With HSE06, we obtain for AlMn2AgO4 in I-42m (remark: not the ground state) a formation energy of -1.91 eV per atom.
Calculations on Al5P2AsSb2 in I-4m2 with HSE06 yield a mean atomic volume of 24.3 Å³ per atom.
With GGA-PBEsol, we obtain for D03 Fe3Ga in Fm-3m (+2.25% shear strain between [001] and [110]) a lowest zone-center optical phonon frequency (negative if imaginary) of 203.9 cm⁻¹.
Calculations on RhPt3 in Pm-3m with LDA yield a mean atomic volume of 14.4 Å³ per atom.